Simulation summary

BaSn4 intermetallic (space group I-4m2); r²SCAN; magnetic moment per atom: 0.0 μB/atom
zirconium copper silicide Zr3Cu4Si4 (space group Immm); r²SCAN; magnetic moment per atom: 0.0 μB/atom
BiCaO2Br (space group Cmcm); optB86b-vdW; magnetic moment per atom: 0.0 μB/atom
Co3O5B (space group P2/m); r2SCAN+U; magnetic moment per atom: 0.3 μB/atom
lithium titanium silicate (space group C2/c); r²SCAN; magnetic moment per atom: 0.0 μB/atom
potassium vanadium arsenide K2VAs2 (space group Ibam); r²SCAN; magnetic moment per atom: 0.0 μB/atom
cesium chromium iodide Cs2CrI4 (space group P2_1/m); GGA-PBE; magnetic moment per atom: 0.6 μB/atom
Ge3SbI5 (space group P3m1); r2SCAN+rVV10; magnetic moment per atom: 0.0 μB/atom
silver titanium selenide Ag2TiSe3 (space group Fmm2); HSE06+D3; magnetic moment per atom: 0.0 μB/atom
LuOF (space group Imma); r²SCAN; magnetic moment per atom: 0.0 μB/atom
rubidium lanthanum silver selenide RbLa2AgSe4 (space group R-3m); r2SCAN+rVV10; magnetic moment per atom: 0.0 μB/atom
niobium vanadium silicide NbV2Si (space group Ama2); r²SCAN; magnetic moment per atom: 0.2 μB/atom
Na3Ti4O9 (space group C2/m); r²SCAN; magnetic moment per atom: 0.0 μB/atom
sodium zinc phosphide NaZnP (space group P2_13); HSEsol; magnetic moment per atom: 0.0 μB/atom
ThReO4(PO4) (space group I-4m2); r²SCAN; magnetic moment per atom: 0.0 μB/atom
lithium nickel hydride LiNi2H3 (space group C2/c); r²SCAN; magnetic moment per atom: 0.0 μB/atom
YNi2Tl intermetallic (space group Pmma); r²SCAN; magnetic moment per atom: 0.0 μB/atom
lanthanum vanadium nitride La5V3N10 (space group P4mm); r²SCAN; magnetic moment per atom: 0.0 μB/atom
Ni3GaAl intermetallic (space group R-3m); r²SCAN; magnetic moment per atom: 0.0 μB/atom
tetragonal PTO (space group P4mm); r2SCANh; magnetic moment per atom: 0.0 μB/atom
perovskite lanthanum indate; GGA-PBE; magnetic moment per atom: 0.0 μB/atom
CuN2I (space group Pmn21); r²SCAN; magnetic moment per atom: 0.0 μB/atom
AgZn2InS4 (space group I-4); r2SCAN+rVV10; magnetic moment per atom: 0.0 μB/atom
K2TiB2O6 (space group P-3m1); r2SCAN+rVV10; magnetic moment per atom: 0.0 μB/atom